Calculated properties

Q: What does HSE06 give for GaBi [Pm-3m, cubic]?
A: The calculated band gap is 0.00 eV.

Q: What does LDA give for Cs3Cu2I [P4/mmm, tetragonal]?
A: The volume is 36.3 Å³/atom.